Calculated properties

an extra Ir atom in amorphous Nb2O5, charge +3, Fermi level at mid-gap, mean over cells' lowest sites | r²SCAN+rVV10 on r²SCAN geometries (remark: not checked against measurements; a learned potential made the glass; the glass settled further in some cells) | solution energy with bulk iridium as the reference state 0.44 eV | dissolution energy with respect to a free Ir atom -7.14 eV
added Ni atom in a-Y2O3, charge +3, Fermi level at mid-gap, mean over cells' lowest sites | HSE06 on r²SCAN geometries (remark: not checked against measurements; a learned potential made the glass; the glass settled further in some cells) | dissolution energy with respect to a free Ni atom -1.16 eV
TiSi (space group Pnma), Cr on Ti's site, rich limits set by the pure elements or spontaneous vacancies, ignoring other compounds | optB86b-vdW on r²SCAN geometries (remark: not checked against measurements) | solution energy of Cr under Ti-rich conditions, relative to bulk Cr 1.83 eV | solution energy of Cr under Si-rich conditions, relative to bulk Cr 0.29 eV
ZrC (space group No. 225), B bound to the C vacancy, B next to 6 Zr, including the vacancy's formation, B taken from α-rhombohedral B, removed C referred to the pure element | PBEsol on rescaled r²SCAN geometries (remark: not checked against measurements) | solution energy without ZPE correction 1.05 eV
Mo3Al (space group No. 223), Nb atom occupying an Al lattice site, rich limits set by the pure elements or spontaneous vacancies, ignoring other compounds | optB86b-vdW on r²SCAN geometries (remark: not checked against measurements) | solution energy of Nb under Mo-rich conditions, relative to bulk Nb 0.69 eV | solution energy of Nb under Al-rich conditions, relative to bulk Nb 1.60 eV
Ta5N6 (space group No. 193), interstitial Bi atom | r2SCAN meta-GGA (remark: not checked against measurements; the ideal crystal is unstable in this method; it pushes an atom of Ta off its site) | E_sol(Bi) vs. bulk Bi 8.07 eV
Ta2AlC (space group P63/mmc), Os on Al's site | RPBE on r²SCAN geometries (remark: not checked against measurements) | heat of solution of osmium (references: bulk Os and bulk Al) 1.05 eV
TiSi2 (space group Cmcm), interstitial I, most stable site, I takes a site of Si and pushes that atom out, I next to 6 Ti and 9 Si, host Si displaced off the lattice sites, I taken from HI with release of H2 | RPBE on rescaled r²SCAN geometries (remark: not checked against measurements; the lowest interstitial has a host atom off its site, which may take a high barrier to reach; the small cell strains the interstitial, raising its energy) | solution energy without ZPE correction 8.54 eV | dissolution energy with r2SCAN zero-point correction 8.56 eV
CuAl2 (space group No. 140), K atom occupying a Cu lattice site, rich limits set by the pure elements or spontaneous vacancies, ignoring other compounds | optB86b-vdW on r²SCAN geometries (remark: not checked against measurements) | solution energy of K under Cu-rich conditions, relative to bulk K 4.81 eV | solution energy of K under Al-rich conditions, relative to bulk K 4.32 eV
an extra Ge atom in amorphous Ta2O5, charge 0, mean over cells' lowest sites | PBEsol on r²SCAN geometries (remark: not checked against measurements; a learned potential made the glass; the glass settled further in some cells) | solution energy with bulk germanium as the reference state 1.71 eV | dissolution energy with respect to a free Ge atom -2.43 eV
Ni2Al3 (space group No. 164), Ti atom occupying an Al lattice site, the lowest of the inequivalent sites, rich limits set by the pure elements or spontaneous vacancies, ignoring other compounds | PBEsol on r²SCAN geometries (remark: not checked against measurements) | solution energy of Ti under Ni-rich conditions, relative to bulk Ti -0.34 eV | solution energy of Ti under Al-rich conditions, relative to bulk Ti 0.69 eV
amorphous GeSe2, one triplet O2 molecule, at one cell's lowest site, centred 3.39 Å from the nearest atom of the undisturbed glass, closest contact O to Se 3.38 Å | PBE0-D3(BJ) on r²SCAN+rVV10 geometries (remark: not checked against measurements; a learned potential made the glass; the search can miss sites where the gas takes an electron or reacts) | E(host + dissolved gas) − E(host) − E(free gas) -0.18 eV
an extra Au atom in amorphous HfSiO4, charge +3, Fermi level at mid-gap, mean over cells' lowest sites | PBEsol on r²SCAN geometries (remark: not checked against measurements; a learned potential made the glass) | solution energy with bulk gold as the reference state 5.64 eV | dissolution energy with respect to a free Au atom 1.91 eV
added Ru atom in a-GeSe, charge -1, Fermi level at mid-gap, mean over cells' lowest sites | r2SCAN meta-GGA (remark: not checked against measurements; a learned potential made the glass; charge or spin leaves the guest in some cells; an electronic state is unsure) | solution energy with bulk ruthenium as the reference state -0.41 eV | dissolution energy with respect to a free Ru atom -6.68 eV
CoSi (space group No. 198), I bound to the Co vacancy, I next to 6 Co and 7 Si, one Si atom moved from its own site to a site of Co, including the vacancy's formation, I taken from I2 gas, removed Co referred to the pure element | r2SCAN meta-GGA (remark: not checked against measurements) | solution energy without ZPE correction 9.98 eV | zero-point-corrected energy of solution ΔE_sol 10.01 eV
ZrN (space group No. 225), Cd atom occupying a N lattice site, rich limits set by the pure elements or spontaneous vacancies, ignoring other compounds | PBEsol on r²SCAN geometries (remark: not checked against measurements) | solution energy of Cd under Zr-rich conditions, relative to bulk Cd 6.12 eV | solution energy of Cd under N-rich conditions, relative to bulk Cd 9.10 eV